Q: What does WC give for the (1 0 0) surface plane of TaNbPd intermetallic (space group #129) (d$_{slab}$ = 8.2 Å)?
A: The work function φ is 3.6 eV.

Q: What does DFT-PBEsol give for the potassium sodium gallium iodide K$_2$NaGaI$_4$ (space group #10)?
A: The ΔH$_f$ is -1.3 eV atom⁻¹.